(2×1)-reconstructed Si(100) surface with each dimer atom capped by a single H, band of the antisymmetric C-H stretch of CH3 bonded to Al (4 modes per cell) at the reacting site after the step Si-H* + AlMe3 → Si-AlMe2* + CH4, lateral cell size 1.2 nm²
functional: DFT-PBEsol
remark: the product may have lower forms
ω_harm (intensity-weighted mean): 3025 cm⁻¹

low quartz (silica), F–C complex (F_O–C_Si), charge -1, C1 symmetry, local vibrational mode: the 3rd highest of 3, in a phonon gap
functional: RPBE at r²SCAN's lattice
remark: its lab check passed, but had no case like this
harmonic vibrational wavenumber: 882 cm⁻¹